Computed values

## Os2Au3Al3 [P4/mmm]
r²SCAN results
electrical resistivity due to phonon scattering at 300 K along the least resistive direction: 9.12 uOhm cm
electrical resistivity anisotropy ratio (max/min): 3.71
phonon-limited resistivity at 77 K from the Ziman formula (r2SCAN): 2.29 uOhm cm
temperature coefficient of the phonon-limited resistivity at 300 K in r2SCAN: 0.36 % per K
Drude momentum relaxation time at T = 300 K calculated with r²SCAN: 13.1 fs
plasma energy ħω_p (r2SCAN): 5.57 eV

## K2PtAs2S6 [P-3]
r²SCAN, of the electrons alone results
refractive index (RI): 2.593
birefringence Δn: 0.892

## C49 HfSi2 [Cmcm]
r²SCAN+rVV10 results
net magnetic moment μ: 0.00 μB/atom

## LiCH3S [P21/m]
r²SCAN+D4 results
enthalpy of formation: -0.46 eV/atom

## Mg6Pd [I4/mmm], wavelength: 532, thickness: 10
GGA-PBE results
lowest of the three principal plasma energies: 7.01 eV
reflectance at 532 nm: 89 %
plasmonic figure of merit −ε′/ε″ at 532 nm: 3.77
color coordinate L*: 96
a* (+ red, − green): 0.00
yellowness (b*): 2

## Zr2TiBr6 [Cm]
r²SCAN results
remark: or more
m_h* along the heaviest direction: 50 m₀

## HfNbCN [P4/mmm]
r²SCAN results
enthalpy of formation: -1.24 eV/atom

## LaIr3Al2 [P6/mmm]
PBEsol, harmonic results
PBEsol frequency of the lowest zone-center optical mode (imaginary given as negative): 29 cm-1
highest Γ-point phonon frequency without LO-TO splitting (PBEsol): 420 cm-1
lowest phonon frequency at cell-doubling q-points (PBEsol, negative if imaginary): -15 cm-1
largest imaginary phonon frequency from PBEsol (shown as negative, 0 if none): -15 cm-1
maximum phonon frequency (PBEsol): 430 cm-1